Computed values

| Crystal | Symmetry | Case | Method | Remark | Result |
|---|---|---|---|---|---|
| Ag₂CoAl | P4/mmm, #123 | 4 GPa | EAM (force field) | - | lowest Γ-point phonon frequency excluding acoustic modes (imaginary reported as negative) 118.9 1/cm |
| Ga₅AlN₆ | P31m, #157 | +0.75% equibiaxial strain in (0001) | PET-OMat-S+D3(BJ) (machine-learned potential) | - | energy difference ΔE with respect to the unstrained lattice 1.648 meV/atom; ⟨σ∥⟩ (tension positive) 3.072 GPa |
| PbGeCTe | R3m | - | DFT (LDA) | doubtful | mean carrier speed at the Fermi energy 12.30 10⁵ m/s |
| Y₅InN₆ | C2/m, #12 | - | DFT (LDA) | - | directional harmonic mean hole mass ⟨1/mh*⟩⁻¹ 0.464 m0 |
| lithium bismuthide | P6₃/mmc, #194 | - | PET-OMAD-S (machine-learned potential) | - | bulk modulus 24 GPa |
| Mg₂CuZnO₄ | P4/mmm, #123 | at the lattice parameters of Mg₂CdZnO₄ | DFT-PBEsol | - | net magnetic moment μ 0.0 Bohr magnetons per atom |
| SnSi₇C₄Ge₄ | P3m1, #156 | - | GFN1-xTB (tight binding) | - | mean density of states in a window of roughly ±0.4 eV centred on EF 0.171 states/eV per atom; C11 152.9 GPa; C12 66.77 GPa; C13 20.01 GPa; C33 122.1 GPa; C44 -51.32 GPa |
| CsKCl₂ | R-3m, #166 | +0.5% equibiaxial strain in (0001) | DFT-PBEsol | - | V/N 36 A^3/atom |